Simulation summary

crystal & symmetry & case & functional & remark & result \\
\hline
ordered Mg$_{0.375}$Zn$_{0.625}$S & Pm, #6 & - & r2SCAN & - & harmonic average of the effective mass of holes over crystal directions 0.574 m_0 \\
CdZn$_5$S$_3$Se$_3$ & Cm, #8 & - & PBE & - & harmonic average of the effective mass of holes over crystal directions 0.336 m_0 \\
Ga$_3$B$_2$N$_5$ & I-4m2, #119 & [001], [110] shear strain component = +3% & LAK & - & harmonic average of the effective mass of holes over crystal directions 0.532 m_0; strain energy per atom 4.726 meV atom⁻¹; shearing stress (τ) 5.571 GPa \\
SnSiO4 & Pmn21 & - & PBE & - & harmonic average of the effective mass of holes over crystal directions 1.648 m_0 \\
MgZnSe2 & R-3m & - & PBE & doubtful & harmonic average of the effective mass of holes over crystal directions 0.567 m_0 \\
Pb2ZrTiO6 & Pmm2 & - & PBE & doubtful & harmonic average of the effective mass of holes over crystal directions 0.576 m_0 \\
GeBiInS$_4$ & - & two-dimensional crystal & LDA & - & harmonic average of the effective mass of holes over crystal directions 0.649 m_0 \\
ordered In$_{0.75}$Al$_{0.25}$N & C2/m, #12 & - & GLLB-SC & - & harmonic average of the effective mass of holes over crystal directions 1.000 m_0 \\
LaY5O9 & Cm & +1.6% biaxial strain in the (001) plane, other dimensions held & PBE & doubtful & harmonic average of the effective mass of holes over crystal directions 4.778 m_0 \\
ScTlS$_2$ & P6$_3$/mmc, #194 & [0001], [1-100] shear strain component = +5.4% & r2SCAN & - & harmonic average of the effective mass of holes over crystal directions 0.348 m_0; strain energy per atom 5.510 meV atom⁻¹; shearing stress (τ) 1.358 GPa \\
ScTiTaO$_6$ & P4$_2$nm, #102 & with the lattice vectors of AlTiTaO$_6$ & PBE & - & harmonic average of the effective mass of holes over crystal directions 2.160 m_0 \\
ordered ZnS$_{0.5}$Te$_{0.5}$ & P-4m2, #115 & -1.5% isotropic strain within the (110) plane & PBE & - & harmonic average of the effective mass of holes over crystal directions 0.233 m_0; strain energy per atom 2.704 meV atom⁻¹; mean biaxial stress (tension positive) -1.107 GPa \\